DFT results

[DFT (r2SCAN)] low-density amorphous structure of InGaZnO4 at 4.75 grams per cubic centimetre, O atom (bonded to 2 In and 1 Ga; 3.57 Å from the defect) at interstitial H (charge +1; as a hydroxyl; nearest metals In at 2.5 Å, In at 2.6 Å, In at 2.7 Å, Zn at 2.9 Å and Ga at 3.2 Å) (remark: such values missed their lab check; a learned potential made the glass): ¹⁷O quadrupole coupling constant (C_Q) = 4.97 MHz, quadrupole asymmetry parameter η = 0.47